Simulation summary

formula  symmetry  system  functional  remark  migration barrier for interstitial Cu along the easiest path, by HSE06 [eV]
ZrGe2O6  C2/c  ion: Cu, by: interstitial, directions: 1  a search for hops corrected in HSE06 (with a learned potential, which alone relaxed some or all structures)  here with no correction for the supercell's size  0.473